Computed values

| compound | symmetry | case | theory | remark | result |
|---|---|---|---|---|---|
| intermetallic Sc$_{2}$ZrGa | No. 47 | - | DFT (LDA) | - | density of electronic states g(E) within roughly 0.2 eV on either side of the Fermi level 1.232 states/eV per atom; Fermi-surface average of v$_{F}$ 2.417 10⁵ m/s |
| NbReS3Se | P3m1 | - | SCAN+rVV10 | doubtful: the cell isn't fully relaxed | density of electronic states g(E) within roughly 0.2 eV on either side of the Fermi level 0.643 states/eV per atom; spin polarization ratio near the Fermi energy 5.40 %; highest spin moment of any atom 0.219 μB |
| Ag$_{2}$CuSiSSe$_{3}$ | No. 8 | on the lattice of Ag2CdSiSSe3 | DFT (PBEsol) | - | density of electronic states g(E) within roughly 0.2 eV on either side of the Fermi level 0.737 states/eV per atom |
| PbSi2Ge3 | Imm2 | - | DFT (LDA) | - | density of electronic states g(E) within roughly 0.2 eV on either side of the Fermi level 0.072 states/eV per atom |
| intermetallic TaRh$_{2}$Zn | No. 139 | - | hybrid DFT (HSE06) | - | density of electronic states g(E) within roughly 0.2 eV on either side of the Fermi level 0.247 states/eV per atom; Fermi-surface average of v$_{F}$ 7.964 10⁵ m/s |
| hexagonal diamond Sn | P63/mmc | - | DFT (r2SCAN) | - | density of electronic states g(E) within roughly 0.2 eV on either side of the Fermi level 0.029 states/eV per atom |
| Sr2Au | Fm-3m | on the lattice of Ba2Au | DFT (LDA) | - | density of electronic states g(E) within roughly 0.2 eV on either side of the Fermi level 0.993 states/eV per atom; Fermi-surface average of v$_{F}$ 3.684 10⁵ m/s |
| intermetallic Zn$_{2}$ScPd$_{3}$ | No. 123 | on the lattice of Mg2ScPd3 | hybrid DFT (HSE06) | - | density of electronic states g(E) within roughly 0.2 eV on either side of the Fermi level 0.343 states/eV per atom |
| intermetallic Ta$_{2}$Li | No. 11 | at 10 GPa | DFT (r2SCAN) | - | density of electronic states g(E) within roughly 0.2 eV on either side of the Fermi level 0.812 states/eV per atom |
| intermetallic Ti$_{3}$Cu$_{2}$ | No. 139 | at 2 GPa | DFT (r2SCAN) | - | density of electronic states g(E) within roughly 0.2 eV on either side of the Fermi level 1.018 states/eV per atom |
| intermetallic TaIrPtNi | No. 119 | - | BEEF-vdW | - | density of electronic states g(E) within roughly 0.2 eV on either side of the Fermi level 0.738 states/eV per atom; Fermi-surface average of v$_{F}$ 3.307 10⁵ m/s |
| intermetallic HfIrCu | No. 63 | +0.8% biaxial strain in the (010) plane | DFT (PBEsol) | - | density of electronic states g(E) within roughly 0.2 eV on either side of the Fermi level 0.585 states/eV per atom; total energy per atom referenced to zero strain 1.801 meV/atom; mean in-plane normal stress in the tension-positive convention 2.252 GPa |